CCSD(T)//ωB97X-D3(BJ) predicts that gaseous ZrF(OH) (name: fluoro(hydroxo)zirconium) (remark: not checked against measurements; a ground state's spin is unsure) has an adiabatic ionization energy of 6.68 eV, an electron affinity (vertical) of 0.88 eV and an adiabatic electron affinity (AEA) of 0.96 eV.
ωB97M-V//ωB97X-D3(BJ) gives gaseous Ir(CO)(NCMe) (name: (acetonitrile)(carbonyl)iridium) (remark: not checked against measurements) an adiabatic ionization energy of 7.09 eV.